{"formula": "(CH3)3CNH adsorbed on Si-terminated tetragonal MoSi2(112)", "xc": "r2SCAN+rVV10//rev-vdW-DF2", "remark": "the same calculation in rev-vdW-DF2 missed its lab check", "E_f [CH₄(g)/NH₃(g)/H₂(g) reference] [eV]": 1.64}
{"formula": "Ru(0001)-p(2×2)-O (θ = 1/4, hcp sites)", "case": "surface Ru atom (bonded to 9 Ru, and to Cl of the adsorbate; 1.2 Å below the adsorbate-free surface's top heavy atom; one of 3 alike) beside reacted GeCl4 (split into Cl2Ge (on O and Ru) and 2 × Cl (on Ru)), adsorbed at a surface density of 0.99 × 10¹⁴ per cm²", "xc": "PBEsol ΔSCF on r2SCAN+rVV10 geometries", "remark": "its lab check passed, but had no case like this; other products may be lower", "Ru 3d5/2 core-level binding energy (CLBE, Fermi-level reference, aligned to one measured peak) [eV]": 279.72, "Ru 3d5/2 relative binding energy (substrate line set to zero) [eV]": -0.27}
{"formula": "amorphous form of InGaZnO₄", "case": "O atom (bonded to 1 In and 2 Ga; 3.90 Å from the defect) at interstitial H (charge +1; as a hydroxyl; nearest metals Ga at 2.4 Å, Zn at 2.5 Å, Zn at 2.7 Å, Zn at 2.8 Å and Ga at 3.0 Å)", "xc": "DFT-r2SCAN", "remark": "not checked against measurements; a learned potential made the glass; without the cell's charged background, about 0.2 eV higher per unit of positive charge; with the core hole its sign may differ", "initial-state O 1s core-level shift (CLS) from the mean O binding energy in the defect-free film [eV]": 0.64, "ΔE_B(O 1s, initial state) with respect to the same site in the defect-free cell [eV]": 0.18}
{"formula": "breaking of the Ga-As bond in a cluster model of GaAs, Ga(OH)₂(H₂O)-AsH₂, on reaction with H₃PO₄ in the aqueous phase", "case": "4 additional explicit water molecules, 1 M etchant, pathway in which the metal first binds the incoming group", "xc": "LC-ωPBE-D3(BJ)/SMD//B3LYP-D4", "remark": "this method missed its lab check; the change with temperature is unreliable; the metal has fewer neighbors than in many solids, so may react far more easily than its film; the metal may hold too few waters; ωB97M-V's barriers on metals are below measured ones", "log₁₀(k_TST/s⁻¹) per bond (80 °C, [etchant] = 1 M)": 3.2, "log₁₀(k_TST/s⁻¹) per bond (160 °C, [etchant] = 1 M)": 5.0}
{"formula": "bare W(110) surface relative to amorphous SiO₂ with 4.1 OH nm⁻²", "case": "initial uptake of tetraisopropoxohafnium after the inhibitor bis(dimethylamino)dimethylsilane (100 Pa; a full layer wherever it stays), under 10 Pa of precursor", "xc": "transition-state theory on rev-vdW-DF2//r2SCAN+rVV10 (no better than guessing on published processes)", "remark": "this method missed its lab check on sticking probabilities; first steps on ideal surfaces, not a film's selectivity; one patch of a glass that a learned potential made; the slab has a lower form; this approach missed its lab check on selectivity; uptake on SiO2 may be too high; uptake on W(110) may be too high", "log10 of the ratio of the uptake rate on W(110) to that on SiO₂ at 150 °C": -6.6, "log10 of the ratio of the uptake rate on W(110) to that on SiO₂ at 250 °C": -5.6}
{"formula": "Si adatom on the Si-terminated (101̄0) surface of C40 VSi₂", "case": "surface atoms displaced to the lowest-energy structure found in the as-cut cell", "xc": "RPBE", "remark": "the same calculation in r2SCAN missed its lab check on pure metals' adatoms; its lowest form is Si vacancy plus 2 × Si adatom; a lower path may exist; this form of the face wouldn't be stable in equilibrium", "barrier height for migration crosswise to [010] [eV]": 1.15, "diffusion barrier across [010] measured from the lowest-energy metastable state on the pathway [eV]": 0.81}
{"formula": "gaseous TiHCl2", "case": "name: dichlorohydridotitanium", "xc": "ωB97M-V//ωB97X-D3(BJ)", "ΔE_relax (anion, neutral geometry → anion geometry) [eV]": -0.32}
{"formula": "stepped 4H-SiC(0001) surface with bilayer steps, H-terminated except at the reaction site", "case": "reaction SiH2(g) → SiH2* (addition to dangling bonds; the Si atom bridges the two sites) at an atom of a step's edge and a top atom bonded to it (bare C and bare Si), 2.62 nm² slab cell", "xc": "rev-vdW-DF2//r2SCAN+rVV10", "remark": "not checked against measurements; a structure isn't fully relaxed", "overall reaction energy, from the separated reactants to the product [eV]": -3.27}
{"formula": "initially bare cubic TaN(100), after adsorbing 1.3 O per nm²", "case": "0.77 nm² cell", "xc": "r2SCAN+rVV10", "remark": "a rebuilt layer, which a real surface needn't reach; the starting surface has a lower form", "mean net atomic charge (Bader) before modification, surface Ta that gains 1 added O neighbors [e]": 1.90, "average Bader charge on surface Ta atoms with 1 added O, after surface modification [e]": 2.51, "average backbond length to N before the modification for surface Ta bound to 1 of the added O (intact backbonds only) [Å]": 2.220, "mean bond distance from surface Ta carrying 1 added O to its back-bonded N neighbours, intact bonds, after modification [Å]": 2.211}
{"formula": "O vacancy near where SiO₂ meets the (112̄0) face of 4H-SiC", "case": "0.6 Å deep in the a-SiO₂ layer measured from interface 2, bonded to 1 C and 1 Si", "xc": "TASK", "remark": "one site in one model; shallow levels aren't counted", "lowest-formation-energy charge state with the Fermi level at the valence band edge of 4H-SiC [e]": 1, "most stable charge state when E_F lies at the CBM of 4H-SiC [e]": 0.00}
{"formula": "clean Mo(110) surface", "case": "surface Mo atom (bonded to 10 Mo, and to 2 C of the adsorbate; 0.1 Å above the adsorbate-free surface's top heavy atom; one of 2 alike) beside intact adsorbed RuCp2, adsorbed at a surface density of 0.89 × 10¹⁴ per cm²", "xc": "PBEsol ΔSCF on r2SCAN+rVV10 geometries", "remark": "its lab check passed, but had no case like this; partly dissociated, with a bond stretched by over 18%", "Mo 3d5/2 core-level binding energy (CLBE, Fermi-level reference, aligned to one measured peak) [eV]": 227.77, "Mo 3d5/2 relative binding energy (substrate line set to zero) [eV]": -0.13}
{"formula": "solid Cu(C4H2Cl6N3)2 (C4H2Cl6N3 has SMILES N=C(N=C([NH-])C(Cl)(Cl)Cl)C(Cl)(Cl)Cl)", "case": "molecular crystal, space group P-1, 1 formula unit per primitive cell", "xc": "r2SCAN+rVV10//rev-vdW-DF2", "remark": "the same calculation in rev-vdW-DF2 missed its lab check on differences between like compounds", "static sublimation energy without vibrational contributions [kJ/mol]": 184.3, "sublimation enthalpy ΔH_sub at 298 K [kJ/mol]": 180.0}
{"formula": "[ZrCl(OH)₄(H₂O)]⁻(aq)", "case": "distorted octahedron, spin multiplicity 1", "xc": "B3LYP-D4/C-PCM with no outer waters", "d(Zr–Cl) [Å]": 2.668, "length of the shortest Zr–OH bond [Å]": 2.020, "longest Zr–O(hydroxide) bond length [Å]": 2.057, "d(Zr–OH2) [Å]": 2.400}
{"formula": "C-type Y₂O₃", "case": "substitutional copper impurity at the yttrium site (Cu_Y), site 8a, first coordination shell 6 × O, average site–O distance 2.28 Å", "xc": "DFT-HSE06", "remark": "less sure for a partly filled d or f shell; the host's gap may be too narrow; this method missed its lab check", "trap level E_t − E_v (0/-) [eV]": 1.56, "trap depth E_c − E_t (0/-) [eV]": 4.10, "trap level E_t − E_v (-/2-) [eV]": 3.35, "trap depth E_c − E_t (-/2-) [eV]": 2.31}
{"formula": "polar orthorhombic (Pca21) ZrO₂ with Sc on 6.25% of the cation sites and Mo on 3.12% of the cation sites", "case": "stress-free, Zr₂₉Sc₂MoO₆₄ SQS supercell, one configuration", "xc": "DFT-PBEsol", "remark": "not checked against measurements", "isotropic aggregate bulk modulus, (K_V + K_R)/2 [GPa]": 193, "VRH shear modulus [GPa]": 99}
{"formula": "gaseous antimony triiodide (SbI3)", "case": "Sb atom (bonded to 3 I), molecule in vacuo", "xc": "RPBE ΔSCF on r2SCAN+rVV10 geometries", "remark": "its lab check passed, but lacked some of these elements; its calibration, in a metal, may not carry over", "vacuum-referenced Sb 3d5/2 core-level binding energy calibrated against one experimental peak [eV]": 536.40}
{"formula": "amorphous phase of In-Ga-Zn-O with 2:1:2 cation stoichiometry", "case": "O atom (bonded to 2 In and 1 Ga; 3.51 Å from the defect) at interstitial H (charge +1; as a hydroxyl; nearest metals Ga at 2.3 Å, Ga at 2.5 Å, Zn at 2.7 Å, Ga at 3.3 Å and In at 3.3 Å)", "xc": "DFT-r2SCAN", "remark": "such values missed their lab check; a learned potential made the glass; includes a lasting rearrangement of the glass", "¹⁷O C_Q [MHz]": 4.98, "quadrupolar asymmetry": 0.20}
{"formula": "SiH₄ adsorbed on the bare (100) facet of Ni", "case": "coverage 1.04 per nm², reacted: split into SiH (on Ni) and 3 × H (on Ni), 3 Si-H bonds opened", "xc": "rev-vdW-DF2", "remark": "the same calculation in r2SCAN+rVV10 missed its lab check", "adsorption energy of the reacted state relative to the gas-phase molecule (negative if exothermic) [eV]": -3.22}
{"formula": "bare α-Al2O3(0001)", "case": "C atom (bonded to H, 2 C and Mg; C-C 1.41 to 1.42 Å, C-Mg 2.46 Å; one of 2 alike) of intact adsorbed MgCp2, coverage 0.73 per nm²", "xc": "PBEsol ΔSCF on r2SCAN+rVV10 geometries", "remark": "not checked against measurements; partly dissociated, with a bond stretched by over 18%", "C 1s CLS (zero at C attached to H, 2 C and Mg in gas-phase Mg(Cp)2) [eV]": -0.67}
{"formula": "Si(100)-(2×1):H,NH₂ (one of each per dimer, NH₂ at the same end of every dimer in a row)", "case": "band of the antisymmetric Si-C stretch of CH3 bonded to Si (mixed with the rock of CH3 bonded to Si; 2 modes per cell) at the reacting site after the step N-H* + SiMe3(NMe2) → N-SiMe3* + HNMe2, lateral cell size 1.2 nm²", "xc": "DFT-PBEsol", "remark": "the product may have lower forms", "intensity-weighted mean harmonic frequency [1/cm]": 672}
{"formula": "hydroxylated α-cristobalite SiO₂(101) (4.9 single silanols/nm²)", "case": "reaction C3H9OSi* + H* → C3H10OSi at a full inhibitor layer of (dimethylamino)trimethylsilane (bound by SiMe3(NMe2) + H* → SiC3H9* + C2H7N; 2.5 per nm²), lateral cell area: 1.63 nm²", "xc": "transition-state theory on r2SCAN+rVV10", "remark": "this method missed its lab check on layers' densities and losses; no saddle was found", "log10 of the net rate per site in s⁻¹ at 150 °C, ignoring competing reactions": -43.0, "log10 of the net rate per site in s⁻¹ at 250 °C, ignoring competing reactions": -31.3, "log10 of the net rate per site in s⁻¹ at 350 °C, ignoring competing reactions": -23.3, "log10 of the net rate per site in s⁻¹ at 450 °C, ignoring competing reactions": -17.6}
{"formula": "interstitial carbon at the commensurate Ti(0001)/Al₃Sc(111) interface", "case": "0.87 nm² of interface per solute atom, supercell with 1:4 surface cells, rotation angle 0°, in-plane strains in Ti of -1.6% and -1.6%", "xc": "DFT-r2SCAN", "remark": "not checked against measurements; an idealized interface, with no sites tried inside the Ti; a lower, rearranged form isn't counted; the conductor would break within itself first", "surface segregation energy of an interstitial solute from bulk Al₃Sc onto the Al₃Sc fracture surface (< 0 when bound) [eV]": -0.63}
{"formula": "fcc Rh Σ3(112)[11̄0] symmetrical tilt grain boundary with Al solute", "case": "one impurity atom per 0.71 nm²", "xc": "DFT-r2SCAN", "remark": "only its sign was checked against measurements", "solute-induced change in the work of separation per solute atom in the Rice-Wang model, lowest-energy site on either fracture surface (negative = embrittling) [eV]": -0.28, "ΔW_sep per unit area with the solute on its preferred fracture surface, at the most stable site [J/m^2]": -0.06}
{"formula": "amorphous phase of In-Ga-Zn-O with 2:1:3 cation stoichiometry", "case": "H atom (of a hydroxyl; nearest O at 1.009 and 1.65 Å; its O has In at 2.12 Å (which has 5 O), Zn at 2.24 Å (5 O), In at 2.28 Å (6 O)) at interstitial H (charge +1; as a hydroxyl; nearest metals Zn at 2.5 Å, In at 2.7 Å, In at 2.7 Å, In at 2.7 Å and Zn at 2.9 Å)", "xc": "HSE06 on r2SCAN geometries", "remark": "such values missed their lab check, which had only other elements; a learned potential made the glass; includes a lasting rearrangement of the glass", "C_Q (e²qQ/h) of ²H [MHz]": 0.175, "quadrupolar asymmetry": 0.06}
{"formula": "trigonal Ta₂N", "sg": "No. 162", "case": "substitutional tungsten impurity at the tantalum site (W_Ta)", "xc": "RPBE on r2SCAN geometries", "remark": "not checked against measurements", "W impurity formation energy, referenced to bulk W and bulk Ta [eV]": 1.29}
{"formula": "amorphous HfO2 with 6.7 OH per nm²", "case": "HfCl4 adsorbed on a full inhibitor layer of ethanol (bound by EtOH + OH* → C2H5O* + H2O; 5.9 per nm²), 1.19 nm² cell", "xc": "optB88-vdW//r2SCAN+rVV10", "remark": "not checked against measurements; one patch of a glass that a learned potential made", "molecular ΔE_ads (negative for binding) [eV]": -0.73}
{"formula": "substitutional C at the S site in a freestanding 2H-WS₂ monolayer under a tensile biaxial strain of 2%", "xc": "r2SCAN+rVV10", "remark": "a lower bound, as the guest's own compounds aren't counted; not checked against measurements", "charge-neutral formation energy, W-rich limit, C from graphite [eV]": 2.54, "charge-neutral formation energy, S-rich limit, C from graphite [eV]": 3.79}
{"formula": "amorphous phase of In-Ga-Zn-O with 2:1:1 cation stoichiometry", "case": "O atom (bonded to 3 In; 3.49 Å from the defect) at an O vacancy (charge 0; the missing O was bonded to 2 In and 2 Zn; nearest metals Zn at 1.6 Å, In at 1.9 Å, In at 2.2 Å, Zn at 2.4 Å and In at 3.5 Å)", "xc": "HSE06 on r2SCAN geometries", "remark": "such values missed their lab check; a learned potential made the glass", "¹⁷O C_Q [MHz]": 4.44}
{"formula": "β-Si₃N₄", "sg": "No. 176", "case": "substitutional aluminum impurity at the silicon site paired with a substitutional carbon impurity at the silicon site (Al_Si–C_Si), charge 0, spin 1/2, about C1 symmetry, nucleus: C with 3 N at 1.35 to 1.41 Å, part of the defect, 2.58 Å from the atom with the most spin", "xc": "DFT-HSE06", "smallest-magnitude principal component of the carbon-13 HFC tensor [MHz]": -0.47, "¹³C hyperfine tensor eigenvalue with the second-largest absolute value [MHz]": -0.76, "A(¹³C) principal value (largest in magnitude) [MHz]": 1.72, "core contribution to A_iso(¹³C) [MHz]": -0.07}
{"formula": "cyclo[CH₂CH₂CH₂CHCH]* → cyclo[CH₂CH₂CHCHCH]* + H* on Co/Si-terminated CoSi₂(110)", "xc": "optB88-vdW//rev-vdW-DF2", "remark": "not checked against measurements", "Δ_rE for separately adsorbed species [eV]": 0.68}
{"formula": "elementary step *OH → *H + *O on the Si-terminated (111) surface of NiSi₂", "xc": "RPBE//rev-vdW-DF2", "remark": "not checked against measurements", "Δ_rE for separately adsorbed species [eV]": 0.75}
{"formula": "wurtzite GaN", "case": "substitutional potassium impurity at the gallium site (K_Ga), q = -2, defect density 1×10²⁰ cm⁻³, without phonon-carrier scattering, orientational average", "xc": "PBEsol (partly with r2SCAN force constants) + T-matrix and Boltzmann transport", "remark": "the same calculation in r2SCAN missed its lab check on dopants that give free carriers; the defect's scattering is probably a little low", "lattice thermal conductivity at 300 K with a boundary scattering length of 20 nm [W/m·K]": 15.1, "lattice thermal conductivity at 300 K with a boundary scattering length of 100 nm [W/m·K]": 31.2, "lattice thermal conductivity at 300 K with a boundary scattering length of 1000 nm [W/m·K]": 53.3}